CsCu₂Br₃ (Cmcm) was studied in WC (remark: doubtful: it relaxed to a cell whose proportions differ from the given one's by over 8%), where its average electron effective mass equals 0.31 m0.
InAlO₃ (R32) was studied in LDA, where its average electron effective mass equals 0.28 m0.
Within PBE, a sheet of Ga3TeSeS is found to have an average electron effective mass of 0.20 m0.
germanium oxide (Pccn) ((001) in-plane biaxial strain of +4.5%, no out-of-plane cell relaxation) was studied in r²SCAN, where its average electron effective mass equals 0.37 m0.
Within PBEsol, MgLaLuO4 (I4mm) is found to have an average electron effective mass of 0.54 m0.
Within PBE, PbSi₅C₆ (Cm) is found to have an average electron effective mass of 0.32 m0.
BaSr₂Hf₃O₉ (P-3m1) was studied in PBEsol, where its average electron effective mass equals 0.48 m0.
Within rev-vdW-DF2, ordered MoS₀.₂₅Te₁.₇₅ (Cm) is found to have an average electron effective mass of 0.61 m0.
strontium metaantimonate (P-31m) (in the unit cell of SrBi₂O₆) was studied in PBEsol, where its average electron effective mass equals 0.37 m0.
Within LDA, ordered Hf₀.₇₅Ti₀.₂₅S₂ (P2/m) (remark: doubtful: the gap is so narrow that the bands may be inverted) is found to have an average electron effective mass of 0.51 m0.
GeSi3 (P3) was studied in LDA, where its average electron effective mass equals 0.25 m0.
Within PBEsol, Ga₂AlAs₃ (Imm2) is found to have an average electron effective mass of 0.05 m0.
Y₂TaNbO₈ (P2) was studied in PBE, where its average electron effective mass equals 3.70 m0.
Within PBEsol, Ca₅OSe₄ (I4/mmm) is found to have an average electron effective mass of 0.44 m0.
ordered Ga₀.₈₇₅Al₀.₁₂₅P (P-4m2) ((001) in-plane biaxial strain of +2.4%, no out-of-plane cell relaxation) was studied in PBEsol, where its average electron effective mass equals 0.32 m0.
Li₃SnC₂ (Imm2) was studied in PBE (remark: doubtful: the gap is so narrow that the bands may be inverted), where its average electron effective mass equals 0.87 m0.
Within PBE, Al₃AsSb₂ (P3m1) (biaxially strained by -2% in the (10-10) plane) is found to have an average electron effective mass of 0.12 m0.
Within optB88-vdW, ordered W₀.₂₅Mo₀.₇₅S₂ (P-6m2) (biaxially strained by -0.5% in the (0001) plane) is found to have an average electron effective mass of 0.59 m0.
Within PBE, AgReS4 (Fd-3m) (remark: doubtful) is found to have an average electron effective mass of 2.04 m0.
In₂GaAlO₆ (P-6m2) was studied in r²SCAN, where its average electron effective mass equals 0.26 m0.
Within PBEsol, ScGaIn₂O₆ (R3) (sheared by +1.8% between the [11-20] and [0001] axes) is found to have an average electron effective mass of 0.28 m0.
Within LDA, WCrO₆ (P2₁/m) (biaxially strained by +1% in the (001) plane) is found to have an average electron effective mass of 1.22 m0.
diantimony pentoxide (P2₁/c) (biaxially strained by +1.6% in the (100) plane) was studied in SCAN, where its average electron effective mass equals 0.23 m0.
magnesium titanium trioxide (R-3) (in the unit cell of CdTiO₃) was studied in r²SCAN, where its average electron effective mass equals 3.80 m0.
Within LDA, Al₃P₂As (P3m1) is found to have an average electron effective mass of 0.32 m0.
InGaAl₂Se₆ (Cm) (biaxially strained by +2.4% in the (001) plane) was studied in LDA, where its average electron effective mass equals 0.20 m0.
La₂ScAlSe₆ (P4/mmm) was studied in PBEsol, where its average electron effective mass equals 0.35 m0.
Within rVV10, CdSnO₂ (P4/nmm) (P = 1.5 GPa) is found to have an average electron effective mass of 0.60 m0.
Within PBEsol, PbSrTi₂O₆ (Amm2) is found to have an average electron effective mass of 0.70 m0.
perovskite potassium trifluoronickelate (+1.2% uniaxial deformation along [110]) was studied in mBJ (remark: doubtful), where its average electron effective mass equals 2.98 m0.
Within r²SCAN, Ba₄PbSn₅O₁₅ (P4/mmm) (sheared by +2.25% between the [100] and [001] axes) is found to have an average electron effective mass of 0.22 m0.
GeSi₂N₄ (P2₁/m) (P = 15 GPa) was studied in GFN1-xTB (tight binding), where its average electron effective mass equals 1.05 m0.